Simulation summary

crystal, symmetry, case, theory, remark, result
"Al₂O₃ (amorphous, 7.2 surface F per nm²)", -, "Cl atom (bonded to Ta; Cl-Ta 2.26 Å; one of 2 alike) of intact adsorbed TaCl5, 0.90 nm⁻² coverage", HSE06 ΔSCF on r2SCAN+rVV10 geometries, "not checked against measurements; one small patch, and a learned potential made the glass; the surface is metastable, as it has a lower form; a bond of the surface opens", shift in chlorine 2p3/2 binding energy from that of chlorine bonded to tantalum at a distance of 2.27 Å in TaCl₅ vapour -0.62 eV
clean (0001) facet of Ru, -, "reaction Ru(EtCp)(dmpd) → C14H19Ru* + H* (by C-H scission; Ru(EtCp)(dmpd) = (2,4-dimethylpentadienyl)(ethylcyclopentadienyl)ruthenium) at a full inhibitor layer of butylphosphonic acid (bound by BuPO3H2 → PC4H10O3* + ½ H2; 5.7 per nm²), less one molecule per cell,, 1.57 nm² supercell", optB88-vdW//r2SCAN+rVV10, "not checked against measurements; a product has no bond to the surface, and might desorb; the reference layer relaxed to a lower form", energy of the adsorbed products relative to the separated reactants 0.34 eV
Si(100)-(2×1):H with one H per dimer atom, -, "tricarbonyl(2,3-dimethylbutadiene)ruthenium adsorbed, 1.18 nm² supercell", ωB97M-V//r2SCAN+rVV10, not checked against measurements, "adsorption energy for molecular (undissociated) adsorption, negative if favorable -0.68 eV"
dissociation of adsorbed Al(N(CH₃)₃) into Al* and N(CH₃)₃* on Cu(111), -, -, r2SCAN+rVV10//rev-vdW-DF2, the same calculation in rev-vdW-DF2 missed its lab check, activation barrier relative to the adsorbed reactant 0.99 eV
wurtzite AlN, P63mc, "interstitial N, charge -2, spin 1/2, about Cs symmetry, nucleus: N with 3 Al at 1.77 to 1.92 Å, part of the defect, 2.08 Å from the atom with the most spin", HSE06, this charge is never the stable one, nitrogen-14 hyperfine interaction tensor eigenvalue closest to zero 16.9 MHz; intermediate-magnitude principal value of the ¹⁴N hyperfine tensor 17.0 MHz; largest-magnitude principal component of the nitrogen-14 hyperfine interaction 75.1 MHz; core contribution to A_iso(¹⁴N) -19.3 MHz
a-InGaO (In:Ga = 1:2), -, "Ga atom (bonded to 5 O; to 4 O without the defect; 3.51 Å from the defect) at an O vacancy holding one H (charge -1; as H on metal; the missing O was bonded to 2 In and 2 Ga; nearest metals Ga at 1.9 Å, Ga at 2.4 Å, In at 2.5 Å, In at 2.6 Å and In at 2.7 Å)", HSE06 on r2SCAN geometries, "such values missed their lab check; a learned potential made the glass; metals trap two of the electrons, and in HSE06 such forms are almost never as stable as charge +1", ⁷¹Ga quadrupolar coupling constant C_Q -17.1 MHz
low-density amorphous InGaZnO₄ (4.75 g/cm³), -, nearest metal to an H on metal at interstitial H (charge -1), LAK on r2SCAN geometries, such values missed their lab check; a learned potential made the glass; most sites include a lasting rearrangement of the glass; most sites probably have a lower form, site-averaged magnitude of the ⁶⁷Zn NMR quadrupolar coupling C_Q (7 such Zn sites) 21.8 MHz; min abs(C_Q) of ⁶⁷Zn over 7 sites where the atom is Zn 13.1 MHz; max abs(C_Q) of ⁶⁷Zn over 7 sites where the atom is Zn 53.6 MHz; 1σ variation over 7 Zn sites in the unsigned ⁶⁷Zn NMR quadrupolar coupling C_Q 14.3 MHz
the gas-phase reaction Mo(CO)5 + cyclo[NHSiH2NHSiH2] → MoH(cyclo[NSiH2NHSiH2])(CO)5, -, second reactant: a molecular model of a silazane ring of two Si; surface modeled: silicon nitride, ωB97X-D3(BJ), -, d(H–N) of the broken bond in the product 3.69 angstrom; H–N Mayer bond order in the product (broken bond) 0.02; length of the new molybdenum–hydrogen bond in the reaction product 1.72 angstrom; Mayer bond order of the new Mo-H bond in the product 0.68; length of the new molybdenum–nitrogen bond in the reaction product 2.12 angstrom; Mayer bond order of the new Mo-N bond in the product 0.69
gas-phase dissociation CuMe → Cu + CH3, -, -, ωB97M-V//ωB97X-D3(BJ), not checked against measurements, energy required to break the bond at T = 0 K 2.45 eV
gas-phase ion-pair formation e⁻ + AlH3(py) → AlH2(py)⁺ + H⁻ + e⁻, -, py: pyridine, CCSD(T)//ωB97X-D3(BJ), not checked against measurements, 0 K thermochemical limit for the reaction 7.93 eV
"aqueous cleavage of the Si-C bond of Si(OH)3-C≡CH (a cluster model of a low-k film, as made or after a plasma) by HF2⁻", -, "3 extra explicit H2O, [etchant] = 1 M, associative pathway", ωB97M-V/C-PCM//B3LYP-D4, this method missed its lab check, "relative Gibbs energy of the post-reaction complex (25 °C, separated reactants as zero) -62.3 kJ/mol"
low quartz (SiO₂), -, "interstitial copper atom (Cuᵢ), charge 0, spin 1/2, about C2 symmetry, nucleus: O with 2 Si at 1.61 to 1.62 Å, 3.01 Å from the atom with the most spin, mean of 2 alike", HSE06, this charge is never the stable one, isotropic ¹⁷O hyperfine constant A_iso -6.26 MHz; ¹⁷O dipolar hyperfine coupling T (A∥ = a_iso + 2T) -0.45 MHz; e²qQ/h for ¹⁷O -5.34 MHz; nuclear quadrupole coupling asymmetry η 0.35; N↑ − N↓ in the atom's Voronoi cell 0.006 electrons; s contribution to the site's PAW-sphere spin magnetisation 0.001 electrons